Calculated properties

Calculations on Lu$_4$SnGe$_3$O$_{14}$ (R$\bar{3}$m) with DFT (PBEsol) yield a conduction-band effective mass of 0.31 mₑ. Calculations on Ba$_4$CaMg$_3$Ge$_4$ (Pm) with r2SCAN meta-GGA yield a conduction-band effective mass of 0.41 mₑ. With MS0, we obtain for Sn$_2$PbTeO$_4$Br$_2$ (Amm2) a conduction-band effective mass of 0.56 mₑ. With vdW-DF-cx, we obtain for KIBr$_2$ (R$\bar{3}$m) a conduction-band effective mass of 0.69 mₑ. Calculations on Sn$_2$Ge$_8$S$_2$Te$_7$Se (Pm) with r2SCAN meta-GGA yield a conduction-band effective mass of 0.11 mₑ. With MS-B86bl, we obtain for Sb4O2S2TeSe (Cm) a conduction-band effective mass of 0.26 mₑ. With HSE06 hybrid DFT, we obtain for Li2CuTaTe4 (P-42m) (remark: doubtful) a conduction-band effective mass of 0.87 mₑ. Calculations on Sn$_3$PbO$_8$ (Pm) with r2SCAN meta-GGA yield a conduction-band effective mass of 0.17 mₑ. With DFT-LDA, we obtain for BaSr$_3$Sn$_2$O$_8$ (Cm) a conduction-band effective mass of 0.40 mₑ. With r²SCAN+D3(BJ), we obtain for ZrS$_2$Br$_2$ (C2/m) (remark: doubtful) a conduction-band effective mass of 1.82 mₑ. With SCAN+rVV10, we obtain for MgZnGe2P4 (I-4) a conduction-band effective mass of 0.23 mₑ. Calculations on MgPb$_2$S$_3$ (P$\bar{3}$m1) with r2SCAN meta-GGA yield a conduction-band effective mass of 0.30 mₑ. With SCAN+rVV10, we obtain for SnGe$_2$SiTe$_4$S$_4$ (P2) a conduction-band effective mass of 0.33 mₑ. Calculations on CsHgBrICl (P2$_1$/m) with DFT (PBEsol) yield a conduction-band effective mass of 0.57 mₑ. Calculations on CaMgC$_3$ (Pmn2$_1$) with AM05 yield a conduction-band effective mass of 0.59 mₑ. With DFT (PBEsol), we obtain for Mg$_2$Cd$_4$Se$_3$S$_2$Te (Cm) a conduction-band effective mass of 0.11 mₑ.